{"formula": "YCl3", "sg": "P63/m, no. 176", "case": "pressure: 1 GPa", "xc": "r²SCAN", "volumetric change [%]": -3.100}
{"formula": "TaIrAl2", "sg": "I-4m2, no. 119", "case": "+2.4% [110] uniaxial strain", "xc": "DFT-LDA", "calculated VBM–CBM gap [eV]": 0.00}
{"formula": "In2Ga3AlN6", "sg": "Cm, no. 8", "case": "+0.75% isotropic strain within the (100) plane", "xc": "MACE-MPA-0 (machine-learned potential)", "elastic strain energy [meV/atom]": 1.440, "mean in-plane normal stress in the tension-positive convention [GPa]": 2.350}
{"formula": "ZrI4", "sg": "P-43m, no. 215", "case": "-1% isotropic strain within the (001) plane", "xc": "PBE0@PBE", "calculated minimum vertical band gap [eV]": 4.625}
{"formula": "NbPI", "sg": "P-6m2, no. 187", "xc": "PBE+D3(BJ)", "calculated VBM–CBM gap [eV]": 0.00}
{"formula": "CdZnS2", "sg": "P3m1, no. 156", "xc": "PBE+D3", "volume [A^3/atom]": 22.3}
{"formula": "GaAlAs2", "sg": "P3m1, no. 156", "case": "+2% equibiaxial strain in (0001), other strain components zero", "xc": "AM05", "elastic strain energy [meV/atom]": 9.044, "mean in-plane normal stress in the tension-positive convention [GPa]": 3.154}
{"formula": "BAl3N4", "sg": "Cm", "xc": "SCAN", "calculated minimum vertical band gap [eV]": 4.092}